formula & space group & case & method & remark & result \\
\hline
Li2SiWO6 & R-3 & R-3 order with 100% unlike pairs & revTPSS & - & hole mass (harmonic mean over directions) 2.541 m_e \\
C$_{3}$Cl$_{3}$BrN$_{2}$S$_{3}$ & No. 11 & - & r2SCAN+D3(BJ) & doubtful & hole mass (harmonic mean over directions) 3.718 m_e \\
PbZnS$_{2}$ & No. 122 & - & r²SCAN & - & hole mass (harmonic mean over directions) 0.860 m_e \\
Mg$_{2}$Hg$_{2}$SSe$_{3}$ & No. 156 & - & r²SCAN & - & hole mass (harmonic mean over directions) 0.216 m_e; shear modulus (Hill average) 15.53 GPa; Young's modulus (Hill average) 42.37 GPa; elastic constant C11 74.04 GPa; elastic constant C12 44.29 GPa \\
CaSeO$_{4}$ & No. 88 & at the lattice parameters of CaMoO$_{4}$ & PBEsol & doubtful & hole mass (harmonic mean over directions) 5.698 m_e \\
B$_{7}$NP$_{6}$ & No. 119 & - & AK13 & - & hole mass (harmonic mean over directions) 0.334 m_e \\
C$_{6}$H$_{5}$I$_{2}$N & No. 19 & under biaxial strain of +1% in the (010) plane & PBEsol+D3 & - & hole mass (harmonic mean over directions) 4.188 m_e \\
corundum-type In$_{2}$S$_{3}$ & - & [0001] axis strained uniaxially by +0.75% & GLLB-SC & - & hole mass (harmonic mean over directions) 0.756 m_e \\
La$_{3}$Al$_{15}$Si$_{5}$O$_{37}$ & No. 9 & - & r2SCAN+D3(BJ) & doubtful: the cell isn't fully relaxed & hole mass (harmonic mean over directions) 7.938 m_e \\
C$_{6}$H$_{5}$FN$_{2}$ & No. 2 & at 6 gigapascals & HSE06+D3(BJ) & doubtful & hole mass (harmonic mean over directions) 3.135 m_e \\
CsCN & Pmmn & - & LDA & doubtful & hole mass (harmonic mean over directions) 1.678 m_e \\
UCu$_{2}$P$_{2}$O$_{10}$ & No. 12 & - & PBEsol & doubtful & hole mass (harmonic mean over directions) 1.967 m_e \\
Cd$_{6}$S$_{5}$Se & No. 160 & at 0.5 gigapascals & r²SCAN & - & hole mass (harmonic mean over directions) 0.433 m_e \\
Li$_{5}$HF$_{4}$ & No. 166 & under biaxial strain of +4.5% in the (0001) plane & PBEsol & - & hole mass (harmonic mean over directions) 1.609 m_e; energy relative to the unstrained cell 14.48 meV/atom; mean in-plane stress, positive in tension 5.929 GPa \\
Pb3Sn3S4Se2 & P3m1 & - & MS0 & doubtful: the gap is so narrow that the bands may be inverted & hole mass (harmonic mean over directions) 0.173 m_e \\
Cs$_{2}$NaCoC$_{6}$N$_{6}$ & No. 225 & - & PBEsol & doubtful & hole mass (harmonic mean over directions) 4.386 m_e \\